Calculated properties

compound  symmetry  theory  remark  result  measured
RbTlNiBr₄  P2₁/m  HSE06  -  calculated least direct gap 3.08 eV; calculated band gap with spin-orbit coupling 2.99 eV  -
MgV4O10  P-1  GW (G0W0 from r2SCAN)  -  calculated least direct gap 1.63 eV; calculated band gap with spin-orbit coupling 1.56 eV; distance between the two spins' valence tops 2.42 eV; distance between the two spins' conduction bottoms 0.44 eV; quasiparticle weight at valence top 0.67; quasiparticle weight at conduction bottom 0.68  -
ScAgPo2  P-3m1  HSE06  -  calculated least direct gap 1.24 eV; calculated band gap with spin-orbit coupling 0.00 eV  -
CrO3  Amm2  HSE06  -  calculated least direct gap 3.47 eV; calculated band gap with spin-orbit coupling 2.81 eV  CrO3 (Ama2): optical gap = 2.0 eV (crystalline)
ordered RbHg₀.₅Cd₀.₅Br₃  C2/m  HSE06  -  calculated least direct gap 1.86 eV; calculated band gap with spin-orbit coupling 1.72 eV; calculated least direct gap with spin-orbit coupling 1.82 eV  -
C₁₀H₁₅N₃O₄  Pc  HSE06  -  calculated least direct gap 2.83 eV; calculated band gap with spin-orbit coupling 2.61 eV  -
ZnGa₂TeO₆  C2/c  HSE06  -  calculated least direct gap 4.19 eV; calculated band gap with spin-orbit coupling 4.13 eV; calculated least direct gap with spin-orbit coupling 4.15 eV  -
V2Mo2O11  R-3m  HSE06  -  calculated least direct gap 1.76 eV; calculated band gap with spin-orbit coupling 1.74 eV  -
CsMgPuSe3  Cmcm  HSE06  -  calculated least direct gap 2.87 eV  -
ordered TiMnRhGa₀.₅Al₀.₅  P4̄m2  r2SCAN  -  calculated least direct gap 0.15 eV  -
K₄IrO₄  C2/m  HSE06  -  calculated least direct gap 2.45 eV  -
BaAs₂O₆  C2/c  GW (G0W0 from r2SCAN)  -  calculated least direct gap 6.04 eV; quasiparticle weight at valence top 0.78; quasiparticle weight at conduction bottom 0.84; calculated band gap with spin-orbit coupling 6.05 eV; calculated least direct gap with spin-orbit coupling 6.05 eV  -
KNaCeF₆  P3̄  HSE06  -  calculated least direct gap 4.61 eV; calculated band gap with spin-orbit coupling 4.46 eV; calculated least direct gap with spin-orbit coupling 4.46 eV  -
Li₂Mn₅O₁₀  P1̄  HSE06  -  calculated least direct gap 2.06 eV  -
AgPbPuO₅  C2/c  HSE06  -  calculated least direct gap 2.06 eV  -
NaMnPaN₃  C2/m  HSE06  -  calculated least direct gap 1.52 eV; calculated band gap with spin-orbit coupling 1.37 eV  -
C₂₀H₁₄Cl₂  P2₁/c  HSE06  -  calculated least direct gap 3.20 eV; calculated band gap with spin-orbit coupling 3.14 eV  -
Ra₂PtH₄  I4/mmm  HSE06  -  calculated least direct gap 2.58 eV; calculated band gap with spin-orbit coupling 2.28 eV; calculated least direct gap with spin-orbit coupling 2.34 eV  -
BaMg₂Se₃  Immm  GW (G0W0 from r2SCAN)  -  calculated least direct gap 3.57 eV; quasiparticle weight at valence top 0.79; quasiparticle weight at conduction bottom 0.82; calculated band gap with spin-orbit coupling 3.19 eV; calculated least direct gap with spin-orbit coupling 3.55 eV  -
Cu₂MgRh₄S₈  R3̄m  HSE06  -  calculated least direct gap 1.12 eV; calculated band gap with spin-orbit coupling 0.98 eV  -
Na₃NiCr₃S₈  R3̄m  HSE06  -  calculated least direct gap 0.92 eV  -
Ca₃C₃Br₂  Cmcm  HSE06  -  calculated least direct gap 2.05 eV; calculated band gap with spin-orbit coupling 1.97 eV  -
CuRhSnSe₄  Imma  HSE06  -  calculated least direct gap 0.90 eV; calculated band gap with spin-orbit coupling 0.75 eV; calculated least direct gap with spin-orbit coupling 0.78 eV  -
Ca₂InAlSe₅  Cmc2₁  HSE06  -  calculated least direct gap 2.20 eV; calculated band gap with spin-orbit coupling 2.13 eV  -
VP2O7  P-1  r2SCAN+U  -  calculated least direct gap 1.30 eV  -
Ca₃Ce₂HfN₆  C2/m  HSE06  -  calculated least direct gap 2.24 eV; calculated band gap with spin-orbit coupling 2.21 eV; calculated least direct gap with spin-orbit coupling 2.21 eV  -
HfFeRuSi  F4̄3m  r2SCAN  -  calculated least direct gap 0.63 eV; calculated band gap with spin-orbit coupling 0.56 eV  -
TlNdP4O12  P21/c  HSE06  4f levels left out  calculated least direct gap 6.80 eV  -
C10H8Cl2I2N2Pt  C2/c  HSE06  -  calculated least direct gap 3.72 eV; calculated band gap with spin-orbit coupling 3.44 eV; calculated least direct gap with spin-orbit coupling 3.44 eV  -
RbPbTbBr₆  P3̄1c  r2SCAN+rVV10  4f levels left out  calculated least direct gap 4.53 eV  -
BaCO3  C2/c  HSE06  -  calculated least direct gap 6.49 eV; calculated band gap with spin-orbit coupling 6.34 eV  -
Mn(H2PO4)2·2H2O  P21/c  HSE06  -  calculated least direct gap 5.81 eV  -